First-principles data

Task: estimate the r2SCAN+U result for CuO₈W₂Zn (space group P1̄, #2).
Answer: mass density 7.86 g/cm3 and energy above the lowest-energy combination of other phases 8 meV per atom

Q: What does r2SCAN give for F₆PtZn (space group R3̄, #148)?
A: The mass density is 6.32 g/cm3, the energy above the lowest-energy combination of other phases is -85 meV per atom and the atomisation energy per atom is 3.51 eV per atom.
In the lab, it shows a density of 6.31 g/cm³ (LiSbF6 type, powder).

Q: What does r2SCAN give for MoSi2-type Ti2Zn (space group I4/mmm)?
A: The mass density is 5.55 g/cm3, the energy above the lowest-energy combination of other phases is -5 meV per atom, the atomisation energy per atom is 3.79 eV per atom and the total density of states (TDOS) at EF is 0.90 per eV per atom.

Q: What does r2SCAN give for AsSc₂Se (space group P6₃/mmc, #194)?
A: The mass density is 4.91 g/cm3, the energy above the lowest-energy combination of other phases is -12 meV per atom, the atomisation energy per atom is 5.13 eV per atom and the total density of states (TDOS) at EF is 0.53 per eV per atom.

Q: What does r2SCAN+rVV10 give for NbAu3 (space group I4/mmm)?
A: The mass density is 16.54 g/cm3, the energy above the lowest-energy combination of other phases is 89 meV per atom, the atomisation energy per atom is 4.60 eV per atom and the total density of states (TDOS) at EF is 0.41 per eV per atom.

Q: What does r2SCAN+rVV10 give for Hg₃La₂Sn₃ (space group Pmmm, #47)?
A: The mass density is 9.74 g/cm3, the energy above the lowest-energy combination of other phases is 23 meV per atom, the atomisation energy per atom is 3.22 eV per atom and the total density of states (TDOS) at EF is 0.50 per eV per atom.

Q: What does r2SCAN give for Bi₁₂O₂₀W (space group I23, #197)?
A: The mass density is 8.88 g/cm3, the energy above the lowest-energy combination of other phases is 64 meV per atom, the atomisation energy per atom is 4.14 eV per atom and the total density of states (TDOS) at EF is 0.18 per eV per atom.

Task: estimate the HSEsol result for Ag₂BaGeTe₄ (space group I222, #23).
Answer: mass density 6.17 g/cm3 and energy above the lowest-energy combination of other phases 19 meV per atom

Q: What does r2SCAN give for Cu8Ge (space group I4/mmm)?
A: The mass density is 9.06 g/cm3, the energy above the lowest-energy combination of other phases is 10 meV per atom, the atomisation energy per atom is 3.88 eV per atom and the total density of states (TDOS) at EF is 0.28 per eV per atom.

Q: What does r2SCAN+rVV10 give for Al4Sb3As (space group P-43m)?
A: The mass density is 4.14 g/cm3, the energy above the lowest-energy combination of other phases is 25 meV per atom and the atomisation energy per atom is 3.61 eV per atom.

Q: What does PBEsol give for BaO₃Zn₂ (space group Cmc2₁, #36)?
A: The mass density is 5.94 g/cm3 and the energy above the lowest-energy combination of other phases is 8 meV per atom.

Q: What does r2SCAN give for stannite-type Cu₂MgSe₄Sn?
A: The mass density is 5.06 g/cm3, the energy above the lowest-energy combination of other phases is 20 meV per atom and the atomisation energy per atom is 3.47 eV per atom.
Experiment gives it a density of 5.197 g/cm³ (tetragonal, X-ray density).